First-principles data

amorphous InGaZnO4 (cooled at 270 K/ps), O atom (bonded to 1 In and 2 Zn; to 1 In and 3 Zn without the defect; 3.53 Å from the defect) at interstitial H (charge +1; as a hydroxyl; nearest metals Zn at 2.6 Å, Ga at 2.7 Å, In at 2.7 Å, Zn at 2.7 Å and Zn at 2.8 Å)
functional: r2SCAN meta-GGA
remark: not checked against measurements; a learned potential made the glass; without the cell's charged background, about 0.2 eV higher per unit of positive charge; with the core hole its sign may differ
initial-state chemical shift of the O 1s binding energy from its mean in the defect-free film: -0.22 eV
initial-state oxygen 1s core-electron binding energy minus that of the same atom without the defect: -0.26 eV

amorphous In-Ga-Zn oxide (In:Ga:Zn = 1:1:2), O atom (neighbours Ga at 1.86 Å (which has 4 O), Zn at 1.93 Å (4 O), In at 2.08 Å (4 O); 2.6 Å from the defect) at interstitial H (charge -1; as H on metal; nearest metals Zn at 1.7 Å, In at 1.9 Å, Ga at 2.9 Å, Zn at 3.4 Å and Zn at 3.5 Å)
functional: r2SCAN meta-GGA
remark: not checked against measurements; a learned potential made the glass; usually not the lowest form at this charge; without the cell's charged background, about 0.2 eV higher per unit of positive charge; with the core hole its sign may differ
initial-state chemical shift of the O 1s binding energy from its mean in the defect-free film: 0.08 eV
initial-state oxygen 1s core-electron binding energy minus that of the same atom without the defect: -0.72 eV

amorphous InGaO_x (In/Ga = 1/5), O atom (bonded to 1 In and 2 Ga; 3.32 Å from the defect) at an O vacancy (charge +2; the missing O was bonded to 1 In and 2 Ga; nearest metals Ga at 2.0 Å, In at 2.4 Å, Ga at 2.5 Å, Ga at 3.4 Å and Ga at 3.7 Å)
functional: r2SCAN meta-GGA
remark: not checked against measurements; a learned potential made the glass; the structure isn't a minimum in HSE06; includes a lasting rearrangement of the glass; without the cell's charged background, about 0.2 eV higher per unit of positive charge; with the core hole its sign may differ
initial-state chemical shift of the O 1s binding energy from its mean in the defect-free film: -0.29 eV
initial-state oxygen 1s core-electron binding energy minus that of the same atom without the defect: -0.30 eV

a-InGaZnO (In:Ga:Zn = 1:3:2), O atom (bonded to 1 In, 1 Ga and 2 Zn; 3.70 Å from the defect) at interstitial H (charge -1; as a hydroxyl; nearest metals Zn at 2.5 Å, In at 2.7 Å, Ga at 2.8 Å, In at 2.8 Å and In at 3.0 Å)
functional: r2SCAN meta-GGA
remark: not checked against measurements; a learned potential made the glass; metals trap two of the electrons, and in HSE06 such forms are almost never as stable as charge +1; includes a lasting rearrangement of the glass; without the cell's charged background, about 0.2 eV higher per unit of positive charge; with the core hole its sign may differ
initial-state chemical shift of the O 1s binding energy from its mean in the defect-free film: 0.23 eV
initial-state oxygen 1s core-electron binding energy minus that of the same atom without the defect: 0.16 eV

a-InGaZnO (In:Ga:Zn = 3:1:2), O atom (bonded to 2 In and 1 Ga; 2.61 Å from the defect) at an O vacancy holding one H (charge +1; as H on metal; the missing O was bonded to 3 In and 1 Ga; nearest metals In at 2.0 Å, In at 2.2 Å, In at 2.3 Å, Ga at 2.8 Å and Zn at 3.2 Å)
functional: r2SCAN meta-GGA
remark: not checked against measurements; a learned potential made the glass; without the cell's charged background, about 0.2 eV higher per unit of positive charge; with the core hole its sign may differ
initial-state chemical shift of the O 1s binding energy from its mean in the defect-free film: 0.09 eV
initial-state oxygen 1s core-electron binding energy minus that of the same atom without the defect: 0.12 eV

amorphous In-Ga-Zn oxide (In:Ga:Zn = 2:1:1), O atom (neighbours Ga at 1.82 Å (which has 4 O), In at 2.13 Å (6 O), In at 2.31 Å (5 O); 2.36 Å from the defect) at an O vacancy (charge 0; the missing O was bonded to 2 Ga and 1 Zn; nearest metals Ga at 1.4 Å, Ga at 1.5 Å, Zn at 2.1 Å, Ga at 2.8 Å and Ga at 3.7 Å)
functional: r2SCAN meta-GGA
remark: not checked against measurements; a learned potential made the glass; with the core hole its sign may differ
initial-state chemical shift of the O 1s binding energy from its mean in the defect-free film: 0.18 eV
initial-state oxygen 1s core-electron binding energy minus that of the same atom without the defect: 0.50 eV

amorphous InZnO_x (In/Zn = 5/1), O atom (bonded to 3 In and 1 Zn; 2.90 Å from the defect) at interstitial H (charge -1; as a hydroxyl; nearest metals Zn at 2.4 Å, Zn at 2.5 Å, In at 2.7 Å, In at 2.7 Å and In at 3.5 Å)
functional: r2SCAN meta-GGA
remark: not checked against measurements; a learned potential made the glass; it may ionize in a larger cell; metals trap two of the electrons, and in HSE06 such forms are almost never as stable as charge +1; includes a lasting rearrangement of the glass; without the cell's charged background, about 0.2 eV higher per unit of positive charge; with the core hole its sign may differ
initial-state chemical shift of the O 1s binding energy from its mean in the defect-free film: 0.03 eV
initial-state oxygen 1s core-electron binding energy minus that of the same atom without the defect: -0.24 eV

a-InGaZnO (In:Ga:Zn = 2:1:2), O atom (bonded to 2 In and 2 Zn; 3.85 Å from the defect) at an O vacancy (charge +2; the missing O was bonded to 2 In, 1 Ga and 1 Zn; nearest metals Zn at 1.9 Å, Ga at 2.0 Å, In at 2.4 Å, In at 2.6 Å and Ga at 3.3 Å)
functional: r2SCAN meta-GGA
remark: not checked against measurements; a learned potential made the glass; without the cell's charged background, about 0.2 eV higher per unit of positive charge; with the core hole its sign may differ
initial-state chemical shift of the O 1s binding energy from its mean in the defect-free film: -0.09 eV
initial-state oxygen 1s core-electron binding energy minus that of the same atom without the defect: -0.01 eV

amorphous InZnO_x (In/Zn = 1/1), O atom (of a hydroxyl; neighbours Zn at 2.11 Å (which has 5 O), In at 2.19 Å (6 O), In at 2.40 Å (6 O); H at 0.972 Å; 0.97 Å from the defect) at interstitial H (charge -1; as a hydroxyl; nearest metals Zn at 2.2 Å, Zn at 2.4 Å, In at 2.6 Å, In at 2.6 Å and In at 2.7 Å)
functional: r2SCAN meta-GGA
remark: not checked against measurements; a learned potential made the glass; metals trap two of the electrons, and in HSE06 such forms are almost never as stable as charge +1; includes a lasting rearrangement of the glass; without the cell's charged background, about 0.2 eV higher per unit of positive charge; with the core hole its sign may differ
initial-state chemical shift of the O 1s binding energy from its mean in the defect-free film: -0.21 eV
initial-state oxygen 1s core-electron binding energy minus that of the same atom without the defect: -0.12 eV